Calculated properties

Co6Mn5Si (space group Immm, orthorhombic), (001) facet, thickness t = 5.9 Å; DFT-PBEsol; surface energy 2.90 J/m²
Zn2YGe2 (space group Cmcm, orthorhombic), (001) facet, thickness t = 4.0 Å; mBEEF (remark: doubtful: it includes the strain energy of another functional's geometry); surface energy 0.83 J/m²